Calculated properties

* ordered Mg₀.₅Cd₀.₅S in P3m1: PET-OMat-S (machine-learned potential) cell volume per atom 25 Å³/atom
* Ba₆Gd₂Al₄O₁₅ in C2: PBE+U calculated band gap on the k-point mesh, which may exceed the true gap (0 if below 0.1 eV) 3.98 eV
* wurtzite MgSe in P6₃mc: WC reciprocal of the direction-averaged inverse hole effective mass 0.522 m_0
* Sc₄YN₅ in R3̄m: GGA-PBE DOS within ~0.2 eV of E_F 0.026 states/eV per atom
* body-centered cubic Ta, +1.6% uniaxial strain along [110]: r²SCAN DOS within ~0.2 eV of E_F 1.273 states/eV per atom, Fermi velocity averaged over the Fermi surface 6.074 10⁵ m/s, strain energy per atom 2.855 meV/atom, uniaxial stress σ (positive in tension) 3.237 GPa
* Fe₂Pt₃PdNi₂ in Pmm2, -2.4% uniaxial strain along [001]: r²SCAN DOS within ~0.2 eV of E_F 0.621 states/eV per atom, electron spin polarization in an energy window around E_F -45.92 %, largest on-site spin moment 3.400 μB
* Ru₃Rh in Pmm2: r²SCAN DOS within ~0.2 eV of E_F 0.865 states/eV per atom, Fermi velocity averaged over the Fermi surface 5.228 10⁵ m/s
* NbS2, sheet: SevenNet-l3i5 (machine-learned potential) lowest zone-center optical phonon frequency (negative if imaginary) 216.4 cm^-1